Calculated properties

HfSnSiGeO7 (P1) by PBEsol (remark: doubtful: the cell and its end members may not have kept one structure) -> E_mix (ref. SnHfGe2O7 and SnHfSi2O7, both C2) 2.687 meV atom⁻¹